Simulation summary

With DFT-r2SCAN, we obtain for MgC2 (C2/m) a lowest optical phonon at the zone centre (negative if imaginary) of 153.0 cm⁻¹, a mean electronic relative permittivity of 4.194 and a long-wavelength refractive index (mean over directions) of 2.048.

Calculations on PdPt5 (C2/m) with DFT-PBEsol yield a lowest optical phonon at the zone centre (negative if imaginary) of 71.49 cm⁻¹.

With DFT-PBEsol, we obtain for Sc5Al3N8 (Immm) a calculated band gap of 0.37 eV.

Calculations on ScB4N5 (I-4m2) with SevenNet-l3i5 (machine-learned potential) yield an elastic constant C11 of 578.6 GPa, an elastic constant C12 of 68.06 GPa, an elastic constant C13 of 237.1 GPa, an elastic constant C33 of 568.5 GPa and an elastic constant C44 of -29270 GPa.

Calculations on NiPd3In8 (Pm-3m) with DFT-HSE06 yield a bulk modulus of 87 GPa.

With DFT-r2SCAN, we obtain for Ca2As (I4/mmm) a lattice constant a of 4.553 Å, a lattice constant c of 15.79 Å, a density of 3.147 g/cm³, a mean distance to the nearest neighbour of 3.002 Å and a mean distance from Ca to its nearest neighbour of 3.029 Å. Measurements on it find a = 4.63, c = 15.56 Å (tetragonal).

Calculations on L12 FePd3 (biaxially strained by +1.5% in the (110) plane) with DFT-PBEsol yield a volume of 14.3 Å³/atom.

Calculations on CaMgGe3 (Pmn2_1) with DFT (LDA) yield a calculated band gap of 0.00 eV.

Calculations on ordered In0.5Ga0.5Bi (I-42d) with DFT (LDA) yield a density of states within about 0.2 eV of the Fermi level of 0.063 states/eV per atom.

Calculations on HfS2 (R-3m) with vdW-DF-cx yield a volume of 22.3 Å³/atom.

With rigid-ion Morse (force field), we obtain for NiSnO3 (R3c) (remark: not the ground state) a lowest optical phonon at the zone centre (negative if imaginary) of 144.4 cm⁻¹.

Calculations on ordered In2.5Ga0.5S4 (I-4) (at 8 gigapascals) with DFT-HSE06 yield a density of states within about 0.4 eV of the Fermi level of 0.099 states/eV per atom.